Computed values

α-cristobalite SiO2(101) with 4.9 single silanols per nm², reaction O-SiHMe2* + NH3 → O-SiMe2(NH2)* + H2 (co-reactant's ligand exchange; following O-H* + SiH2Me2 → O-SiHMe2* + H2; the grafted Si is bonded to one O of the surface), 1.63 nm² cell
functional: RPBE//r2SCAN+rVV10
remark: r2SCAN+rVV10 missed its lab check on barriers
intrinsic activation energy (adsorbed state to transition state): 1.56 eV
ΔE_TS (vs. separated reactants): 1.22 eV
activation barrier for the reverse reaction, starting from the adsorbed products: 1.82 eV